DFT results

ordered W0.5Mo0.5 (P2/m) (+3% biaxial strain parallel to (001)) was studied in LDA, where its density of states within about 0.2 eV of the Fermi level equals 0.558 states/eV per atom.

Within rSCAN, PdPtNi2O4 (C2/m) is found to have a density of states within about 0.2 eV of the Fermi level of 0.650 states/eV per atom.

L12 LaPb3 was studied in rev-vdW-DF2 (remark: doubtful: the k-mesh, or the interpolation on it, may be too coarse), where its density of states within about 0.2 eV of the Fermi level equals 0.705 states/eV per atom and its mean Fermi velocity equals 4.900 10⁵ m/s.

MoReS4 (Pm) (+1% strain along the [100] axis, no transverse cell relaxation) was studied in r²SCAN+D3(BJ), where its density of states within about 0.2 eV of the Fermi level equals 0.510 states/eV per atom, its energy relative to the unstrained cell equals 0.863 meV/atom and its uniaxial stress, positive in tension equals 1.543 GPa.

WReO6 (P4/mmm) (-3.6% biaxial strain parallel to (001)) was studied in r²SCAN, where its density of states within about 0.2 eV of the Fermi level equals 0.160 states/eV per atom.

beta-tin was studied in PBEsol, where its density of states within about 0.2 eV of the Fermi level equals 0.467 states/eV per atom, its mean Fermi velocity equals 12.91 10⁵ m/s and its energy relative to the diamond structure equals -24.57 meV/atom.

Within PBEsol, BaVO3 (Pm-3m) is found to have a density of states within about 0.2 eV of the Fermi level of 0.344 states/eV per atom, a spin polarisation near the Fermi level of 15.09 %, a shear modulus (Hill average) of 119.3 GPa, a Young's modulus (Hill average) of 295.6 GPa, an elastic constant C11 of 321.2 GPa and an elastic constant C12 of 122.1 GPa.

simple cubic antimony was studied in LDA (remark: doubtful), where its density of states within about 0.2 eV of the Fermi level equals 0.489 states/eV per atom.

Within vdW-DF-cx, AuBNCl (P3m1) (remark: doubtful) is found to have a density of states within about 0.2 eV of the Fermi level of 0.315 states/eV per atom.

rock salt lanthanum bismuthide was studied in PBEsol, where its density of states within about 0.2 eV of the Fermi level equals 0.152 states/eV per atom and its mean Fermi velocity equals 5.317 10⁵ m/s.

A 2D sheet of VZrS2Se2 was studied in PW91, where its density of states within about 0.2 eV of the Fermi level equals 0.517 states/eV per atom, its spin polarisation near the Fermi level equals 85.06 % and its largest spin moment on one atom equals 1.330 μB.

MnFe2PdNi2 (Cm) (+2.4% biaxial strain parallel to (001)) was studied in PBEsol, where its density of states within about 0.2 eV of the Fermi level equals 0.804 states/eV per atom, its spin polarisation near the Fermi level equals -22.08 %, its largest spin moment on one atom equals 3.323 μB, its energy relative to the unstrained cell equals 10.42 meV/atom and its mean in-plane stress, positive in tension equals 5.547 GPa.

BiInO2Te (I4mm) was studied in AM05, where its density of states within about 0.2 eV of the Fermi level equals 0.180 states/eV per atom.

Experimentally, unstrained CoFe (Pm-3m) has an ordered moment of 2.8 μB (for Fe, ordered alloy, approximate, neutron diffraction and magnetization). Within PBE, CoFe (Cmmm) (-3% biaxial strain in the (001) plane) is found to have a density of states within about 0.2 eV of the Fermi level of 0.891 states/eV per atom, a spin polarisation near the Fermi level of -60.11 %, a largest spin moment on one atom of 2.546 μB, an energy relative to the unstrained cell of 26.71 meV/atom and a mean in-plane stress, positive in tension of -13.03 GPa.

Within LDA, LuRu3B2 (P6/mmm) (-3% biaxial strain parallel to (0001)) is found to have a density of states within about 0.2 eV of the Fermi level of 0.596 states/eV per atom.

When NdNiO3 (perovskite, Pnma) at ambient pressure is measured, the ordered moment is 2 μB (for Nd, 0.2 K, large-moment Nd site). cubic NdNiO3 (under 3 GPa pressure) was studied in PBEsol, where its density of states within about 0.2 eV of the Fermi level equals 1.705 states/eV per atom, its spin polarisation near the Fermi level equals 89.12 % and its largest spin moment on one atom equals 2.816 μB.